First-principles data

r2SCAN+U run on BaFeO4 (Pnma) finished: electrons per atom (filled shells, Ba 5p) = 5.9, band centre from the valence band top (filled shells, Ba 5p) = -10.36 eV, electrons per atom (filled shells, Fe 3d) = 5.7, band centre from the valence band top (filled shells, Fe 3d) = -4.93 eV, electrons per atom (filled shells, O 2p) = 4.8, band centre from the valence band top (filled shells, O 2p) = -2.42 eV